Formula & Space group & Method & Remark & Result \\
\hline
Rb$_{2}$Tl$_{2}$S$_{3}$ & C2/m & r²SCAN+rVV10 & - & average electron effective mass 0.65 mₑ \\
HfTi5 & Immm & DFT-r2SCAN & metallic, and in good metals electrons carry most of the heat & K/G 1.65; longitudinal wave speed c$_{L}$ 5.44 km/s; speed of sound (transverse waves) 3.15 km/s; average elastic wave velocity v$_{m}$ 3.50 km/s; Debye temperature (Θ$_{D}$) 396 K; lower limit of lattice thermal conductivity 0.94 W/mK \\
Nb$_{2}$O(PO$_{4}$)$_{2}$ & Cmce & DFT-r2SCAN & - & energy offset ΔE to the next same-spin valence band 0.00 eV \\
TiV$_{2}$Sb & Ama2 & DFT-r2SCAN & - & DOS(E$_{F}$) 1.06 per eV per atom \\